Simulation summary

Q: What does r2SCAN meta-GGA give for the (001) surface of orthorhombic CoGa₂Sc [Cmcm] (terminated by Ga over ScCo)?
A: The half the trace of the surface stress tensor (tensile positive) is 2.4 N/m.

Q: What does r2SCAN meta-GGA give for the (001) surface of triclinic B₂BaMg₂O₆ [P1̄] (terminated by half a plane of Ba over O)?
A: The half the trace of the surface stress tensor (tensile positive) is -0.6 N/m.

Q: What does r2SCAN meta-GGA give for the (100) surface of cubic Fe₄ScTi [F4̄3m] (terminated by half a plane of Sc over 2 Fe)?
A: The half the trace of the surface stress tensor (tensile positive) is 1.7 N/m.

Task: estimate the r2SCAN meta-GGA result for the (110) surface of orthorhombic Sc₅Te₂ [Cmcm] (terminated by Sc over Sc, Te, Sc and Sc).
Answer: half the trace of the surface stress tensor (tensile positive) 1.6 N/m

Task: estimate the r2SCAN meta-GGA result for the (0001) surface of rhombohedral C₂Mn₃ [R3̄c] (terminated by C over 3 Mn).
Answer: half the trace of the surface stress tensor (tensile positive) -0.7 N/m

Q: What does r2SCAN meta-GGA give for the (001) surface of SrRhGa [P4/nmm] (ending in Sr over Ga)?
A: The half the trace of the surface stress tensor (tensile positive) is 0.5 N/m.

Q: What does r2SCAN+rVV10 give for the (11-20) surface of rhombohedral CsGeBr3 [R3m] (ending in Br over CsGeBr)?
A: The half the trace of the surface stress tensor (tensile positive) is 0.1 N/m.

Task: estimate the r2SCAN+rVV10 result for the (100) surface of cubic antiperovskite Ba₃OSn (terminated by half a plane of Ba₂O over BaSn).
Answer: half the trace of the surface stress tensor (tensile positive) 0.9 N/m

Task: estimate the r2SCAN meta-GGA result for the (100) surface of orthorhombic CoSnY [Pnma] (terminated by Y over Co).
Answer: half the trace of the surface stress tensor (tensile positive) 1.0 N/m

Q: What does r2SCAN meta-GGA give for the (100) surface of cubic AlNi₂Zr [Fm3̄m] (terminated by half a plane of Ni over ZrAl)?
A: The half the trace of the surface stress tensor (tensile positive) is 1.9 N/m.

Q: What does r2SCAN+rVV10 give for the (100) surface of tetragonal AgAsIn₂Te₂ [I4̄m2] (terminated by AgAsIn2Te2 over AgAsIn2Te2)?
A: The half the trace of the surface stress tensor (tensile positive) is 0.6 N/m.

Task: estimate the r2SCAN meta-GGA result for the (110) surface of orthorhombic HgP₂ [Pna2₁] (terminated by Hg over HgP₂).
Answer: half the trace of the surface stress tensor (tensile positive) 0.0 N/m